* GaAs, S–vacancy complex (S_As–V_Ga), charge 0, spin 1, about Cs symmetry, nucleus: As with 4 Ga at 2.45 to 2.48 Å, 4.09 Å from the atom with the most spin, mean of 2 alike: PBEsol on HSE06 geometries (remark: the ground state is unsure) C_Q(⁷⁵As) 10.1 MHz, ∫(ρ↑ − ρ↓) dV over the atom's Voronoi cell 0.045 electrons
* gaseous Sb(SiMe3)Cl2, name: dichloro(trimethylsilyl)antimony: binary-encounter-Bethe (BEB) theory on Hartree-Fock orbitals with an ωB97M-V threshold (remark: not checked against measurements) Maxwellian EII rate coefficient at kT_e = 2 eV 6.7e-16 m³/s, Maxwellian EII rate coefficient at kT_e = 3 eV 5e-15 m³/s, Maxwellian EII rate coefficient at kT_e = 5 eV 3.2e-14 m³/s, Maxwellian EII rate coefficient at kT_e = 10 eV 1.6e-13 m³/s
* H/Si(110) (H-capped everywhere but the reacting site), band of the bend of GeH bonded to three Si (2 modes per cell) at the reacting site before the step Cl* + H* → HCl(g) (at two bonded surface atoms (Si-Cl and Ge-H)), A_cell = 1.3 nm²: rev-vdW-DF2 (remark: not checked against measurements) infrared intensity per cell for polarization perpendicular to the surface 1.2 km/mol
* Na adatom on single-layer 1T-ZrS₂: r²SCAN+rVV10 (remark: this method missed its lab check on barriers; may depend on the cell and k-mesh) lowest-barrier direction's hop activation energy 0.145 eV
* Cu-site La in amorphous Cu₅₀Ta₅₀, averaged over the different sites: r2SCAN meta-GGA (remark: this method missed its lab check; a learned potential made the glass; some hops differ from the host atom's; only 1 site gave a value; sites were chosen for an easy hop of the host's atom) excess activation energy of vacancy-mediated hopping over Cu's own (hop barrier difference less vacancy binding) -0.84 eV
* SiH₃Cl* → SiH₃* + Cl* on Si-terminated NbSi₂(101̄2) with 9.1 Cl nm⁻² preadsorbed, lateral cell area: 1.53 nm²: harmonic transition-state theory on optB88-vdW//rev-vdW-DF2 (remark: the same calculation in rev-vdW-DF2 missed its lab check on clean surfaces' barriers; the layer has a lower arrangement that the search missed; the barrier may be too high, as the path starts above the reactants' lowest state; the surface itself rearranges; counts from the reactant's rearranged layer; the top may be too high, as its layer is in a higher form than the reactant's; the search may have missed a lower arrangement of the layer; may include a further rebuilding of the surface) log10(s_r) at 300 °C, with s_r the reactive sticking coefficient without blocking by the layer -22.9
* AlN, Hf–vacancy complex (Hf_Al–V_Al), charge -1, spin 1/2, about C1 symmetry, nucleus: Hf with 5 N at 1.93 to 2.54 Å, part of the defect, 4.3 Å from the atom with the most spin: PBEsol on HSE06 geometries ∫(ρ↑ − ρ↓) dV over the atom's Voronoi cell 0.000 electrons
* amorphous In-Ga mixed oxide with a molar In-to-Ga ratio of 2:1, O atom (bonded to 3 In and 1 Ga; 3.21 Å from the defect) at an O vacancy (charge 0; the missing O was bonded to 2 In and 2 Ga; nearest metals In at 1.7 Å, Ga at 1.7 Å, In at 2.1 Å, Ga at 2.9 Å and Ga at 3.6 Å): r2SCAN meta-GGA (remark: such values missed their lab check; a learned potential made the glass; includes a lasting rearrangement of the glass) ¹⁷O quadrupole coupling constant (C_Q) 2.95 MHz, electric field gradient asymmetry parameter 0.55
* Si₂N₂O (space group Cmc2₁), N–H complex (N_O–Hᵢ), most stable configuration of each charge state: HSE06 hybrid DFT (remark: not checked against measurements) Ω_rel at q = 0 0.8 Å^3, slope of the defect formation energy versus biaxial strain in the (001) plane (tensile positive) for charge state 0 -38 meV/%, ∂E_form/∂ε for [100] uniaxial loading with free lateral relaxation, tensile strain positive, charge 0 -39 meV/%
* excess Ni atom in non-crystalline TiSi₂O₆, energetically preferred site of each cell, arithmetic mean over cells: HSE06 on r²SCAN geometries (remark: not checked against measurements; a learned potential made the glass; charge or spin leaves the guest in some cells; an electronic state is unsure; inside a band) E(+3/+2) - E_VBM -0.18 eV
* AlGa₇As₈ (space group F4̄3m), Mg incorporated on the Al sublattice (Mg_Al), ordered phase of the alloy: HSE06 + a hydrogenic model with r²SCAN's band mass (remark: spin-orbit coupling matters here, and is left out; not checked against measurements) E(0/−1) - E_VBM 0.04 eV, E_CBM - E(0/−1) 1.45 eV
* ZnMgSe₂ (space group P4̄m2), Co incorporated on the Zn sublattice (Co_Zn), ordered phase of the alloy: DD-RSH-CAM (remark: this method missed its lab check) only stable charge state 0.00 e
* hydroxylated monoclinic ZrO₂(1̄11) surface (4.5 bridging OH/nm²), Zr atom (in C3H9NOZr; bonded to N and O, and to 3 O of the surface) of the adsorbed product of the step (O)2Zr(NEtMe)2* + H2O → (O)2Zr(NEtMe)(OH)* + HNEtMe (earlier: Zr(NEtMe)4 binds at O-H and loses NEtMe as HNEtMe, then the grafted group loses NEtMe as HNEtMe to another O-H), coverage = 0.75/nm2: r²SCAN on r²SCAN+rVV10 geometries (remark: the product may have lower forms) ground-state q_Bader(Zr) 2.51 e, Bader charge on core-ionised Zr, counting the hole's positive charge 2.51 e, Bader electrons gained by the adsorbate upon core-hole creation (overestimates the charge transfer) 0.56
* Si vacancy (V_Si) near the Al₂O₃/4H-SiC(0001) interface, in 4H-SiC, 5.9 Å from interface 1 on the Si face (0001) facing Al₂O₃, bonded to 4 C: HSE06 hybrid DFT (remark: one site in one model; the defect moves or rebonds away from this site; this method missed its lab check; includes rebonding) optical charge-transition level from charge 0 to -1, relative to the 4H-SiC VBM 2.96 eV, E_relax after vertical transition (0 → -1) 0.88 eV, optical charge-transition level from charge -1 to 0, relative to the 4H-SiC VBM 1.05 eV, E_relax after vertical transition (-1 → 0) 1.03 eV, mass-weighted distortion ΔQ (0/-1) 9.3 amu^½ Å
* rearranged F,NH-containing a-Si₃N₄ surface after replacement of 5.2 N per nm² by 3 F per N, removal of one surface atom as SiF4(g), A = 1.16 nm² per surface cell: RPBE//r²SCAN+rVV10 (remark: not checked against measurements; a rebuilt layer, which a real surface needn't reach; an upper bound; one patch of a glass that a learned potential made) lowest-energy removal cost among the sites examined, any ligands taken off the surface 1.06 eV
* Al3Ti (space group I4/mmm), free-standing 1.83 nm thick (112) film, D022 structure, 8 atomic layers, 300 K, current along [11-1]: r2SCAN meta-GGA (remark: not checked against measurements; magnetic here, unlike the bulk, perhaps spuriously; functionals differ widely on its moments) width-normalized ballistic conductance at ΔE_F = -0.2 eV 9.32 G₀/nm, width-normalized ballistic conductance at ΔE_F = -0.1 eV 8.75 G₀/nm, width-normalized ballistic conductance at ΔE_F = +0.1 eV 8.48 G₀/nm, width-normalized ballistic conductance at ΔE_F = +0.2 eV 7.42 G₀/nm
* bare β-Mo2N(001), ordered monolayer of the amine C4H11N (R-NH2 → RNH2*, R = butyl), 3.69 molecules per nm², 2 per cell: rev-vdW-DF2 (remark: this kind of calculation missed its lab check; r2SCAN+rVV10's magnetism here may be an artefact; such tilts were far too large) average tail tilt angle from the surface normal 41.5 deg
* Al(C2H5)F adsorbed on Al-terminated Ni2Al3(10-11): rev-vdW-DF2 (remark: this method missed its lab check) formation energy (reference phases: Al(s), CH₄(g), HF(g), H₂(g)) -1.13 eV
* MgSiO₃ in non-crystalline form, reaction Mg-O + H2 → Mg-H + H-O of one molecule with one Mg-O bond, at a 2.03 Å Mg–O bond taken as representative, attacked Mg coordinated to 5 O, leaving O to 1 Si and 2 Mg at angles of 121° and 124° to the bond, FS: r²SCAN+rVV10 (remark: a learned potential made the glass; other bonds change too) Mg···O separation of the attacked centre and the leaving atom 2.70 angstrom, r(Mg_attacked–H_mol) for the molecule's attacking atom 1.84 angstrom, interatomic distance between the reacting molecule's attacking H and the migrating H 2.34 angstrom, r(leaving O···transferred H) 1.03 angstrom
* clean p(2×2)-reconstructed Si₀.₅Ge₀.₅(100) surface with asymmetric dimers, C atom (in C2H6N; bonded to 3 H and N; one of 2 alike) of reacted Sn(NMe2)4 (split into C6H18N3Sn (on Ge and Si) and C2H6N (on Si)), coverage = 0.82/nm2: HSE06 ΔSCF on r²SCAN+rVV10 geometries (remark: not checked against measurements; one random arrangement of the alloy; other products may be lower) C 1s CLS w.r.t. C coordinated to 3 H and 1 N in a free Sn(NMe2)4 molecule -0.65 eV
* hydroxylated wurtzite ZnO(101̄0) with 3.0 on-top OH, 3.0 μ-OH and 3.0 H₂O per square nanometre, surface O atom (bonded to H and Zn, and to Zr of the adsorbate; donating an H bond to O; level with the adsorbate-free surface's top heavy atom) beside the adsorbed product of the step O-H* + Zr(NMe2)4 → O-Zr(NMe2)3* + HNMe2, coverage = 0.75/nm2: r²SCAN on r²SCAN+rVV10 geometries (remark: the product may have lower forms) ground-state q_Bader(O) -1.34 e, Bader charge on core-ionised O, counting the hole's positive charge -0.85 e
* 4H-SiC, Ga–O complex (Ga_Si–Oᵢ), 4H polytype, charge 0, spin 1/2, on the quasi-cubic site of Si, about Cs symmetry, nucleus: Si with 1 O at 1.65 Å and 3 C at 1.84 to 1.85 Å, 2.63 Å from the atom with the most spin: r²SCAN on HSE06 geometries ∫(ρ↑ − ρ↓) dV over the atom's Voronoi cell 0.015 electrons
* Al₃InAs₄ (space group P4̄3m), Au incorporated on the Al sublattice (Au_Al), ordered phase of the alloy: r²SCAN with HSE06 band edges (remark: a further charge may be stable) minimum stable charge state -2 e
* amorphous In-Zn oxide (In:Zn = 1:5), Zn atom (bonded to 3 O at 1.89 to 1.93 Å), defect-free, quenched sample 6: r²SCAN with semicore states (remark: such values missed their lab check; a learned potential made the glass) ⁶⁷Zn NMR quadrupolar coupling parameter C_Q 52.8 MHz
* Ru(0001) fully covered with fcc-site H, Mo atom (in C12H31MoN4, which has no bond to the surface; bonded to 4 N) of reacted Mo(NtBu)2(NMe2)2 (turned into C12H31MoN4 (with H from the slab, with no bond to the surface)), coverage = 0.63/nm2: RPBE ΔSCF on r²SCAN+rVV10 geometries (remark: not checked against measurements; other products may be lower; a charge-transfer final state, so the main line may lie higher; less sure for a transition metal in a compound) core-level Mo 3d5/2 binding-energy shift (relative to Mo bonded to 4 N in gaseous Mo(NtBu)2(NMe2)2, after adding the adsorbate-free surface's work function) 0.15 eV
* extra thallium atom in fluorosilicate glass (SiOF) with F content of 7%, in the 0 charge state, mean over the most stable site of each cell: r²SCAN+rVV10 on r²SCAN geometries (remark: not checked against measurements; the glass is a bond-switching model) solution energy relative to bulk Tl 1.71 eV, E_sol (ref. free Tl atom) -0.64 eV
* shorted FeCAP made of (001)-oriented Pca21 ZrO₂ and Mo(110) electrodes, 8 cation planes thick, bcc Mo strained to fit the film, abrupt single-domain model, polarization counted from cubic fluorite, with 1 O added for each outermost cation at its top interface: PBEsol on r²SCAN+rVV10 geometries (remark: not checked against measurements; such voltages were far off in lab checks, mostly with the wrong sign) (φ_n^top − φ_n^bottom)/e at zero displacement field 0.14 V
* the gas-phase protolysis MoOCl2F2 + HF → MoOClF3 + HCl: PBE0-D3(BJ)//ωB97X-D3(BJ) (remark: the same calculation in ωB97M-V missed its lab check on activation energies) enthalpic barrier at 298 K from infinitely separated reactants along the singlet reaction path 23.1 kJ mol⁻¹
* protonolysis reaction WOCl₄(g) + HBr(g) → WOBrCl₃(g) + HCl(g): ωB97M-V//ωB97X-D3(BJ) Eckart tunneling correction factor for the highest transition state at 100 °C 1.1, Eckart tunneling correction factor for the highest transition state at 200 °C 1, Eckart tunneling correction factor for the highest transition state at 300 °C 1, Eckart tunneling correction factor for the highest transition state at 400 °C 1
* clean Mo(110), band of the antisymmetric stretch of H bonded to Mo and Si (mixed with the symmetric stretch of H bonded to Mo and Si; 4 modes per cell) at the reacting site after the step Si2H6 → SiH3* + SiH3*, A_cell = 1.1 nm²: r²SCAN+rVV10 (remark: such values missed their lab check in r2SCAN+rVV10; the product may have lower forms) intensity-weighted harmonic frequency ΣI_iω_i/ΣI_i 1003 1/cm, harmonic frequency with H replaced by D 720 1/cm
* interstitial H near the interface of SiO2 on relaxed Si0.25Ge0.75(001), 1.5 Å deep in the amorphous SiO₂ measured from interface #2, number of bonds: 1 to O for charge +1 e, 1 to Si for charge -1 e: TASK (remark: one site in one model; shallow levels aren't counted; its depth differs with its charge) charge state stable throughout the band gap of Si₀.₂₅Ge₀.₇₅ -1 e
* alpha-cristobalite SiO₂ (101) surface carrying 4.9 × 10¹⁴ single silanols/cm², band of the symmetric C-H stretch of CH3 bonded to Mo (one mode per cell) at the reacting site after the step O-MoCl4* + AlMe3 → O-MoMeCl3* + AlMe2Cl (earlier: MoCl5 binds at O-H and loses Cl as HCl), A_cell = 1.6 nm²: DFT (PBEsol) (remark: the product may have lower forms) average length of the stretching bonds 1.108 angstrom